Task: estimate the BEEF-vdW result for RbNa2P [R-3m].
Answer: heat of formation -0.27 eV per atom

Q: What does PET-OMAD-S (machine-learned potential) give for Sc2HfGaC [P4/mmm]?
A: The heat of formation is -0.67 eV per atom.

Q: What does r²SCAN give for Ti$_4$S$_5$O [C2, no. 5]?
A: The heat of formation is -1.76 eV per atom.

Task: estimate the PET-OMat-S (machine-learned potential) result for Pt3Cu2 [R-3m].
Answer: heat of formation -0.14 eV per atom

Task: estimate the MACE-MPA-0+D3(BJ) (machine-learned potential) result for SnMg$_2$GeO$_6$ [C2/m, no. 12].
Answer: heat of formation -2.23 eV per atom

Task: estimate the HSE06 result for CuZnIn2 [P63/mmc].
Answer: heat of formation 0.07 eV per atom

Task: estimate the BEEF-vdW result for Ga$_6$InP$_7$ [I$\bar{4}$m2, no. 119].
Answer: heat of formation -0.39 eV per atom

Q: What does vdW-DF3-opt2 give for Cu$_2$LaBaSb$_2$ [P$\bar{3}$m1, no. 164] (remark: doubtful: it includes the strain energy of another functional's geometry)?
A: The heat of formation is -0.76 eV per atom.

Task: estimate the HSE06 result for LiMnSb [P4/nmm] (remark: not the ground state; doubtful).
Answer: heat of formation -0.48 eV per atom

Task: estimate the PET-OMat-S (machine-learned potential) result for FePTe [P2$_1$/c, no. 14].
Answer: heat of formation -0.38 eV per atom

Task: estimate the r²SCAN result for Co$_2$NbMg [P4/mmm, no. 123].
Answer: heat of formation -0.03 eV per atom

Task: estimate the PBEsol result for GdAlO3 [R-3c].
Answer: heat of formation -3.42 eV per atom
Measurements on GdAlO3 (perovskite, Pnma) find a formation enthalpy of -1785 kJ/mol (298 K).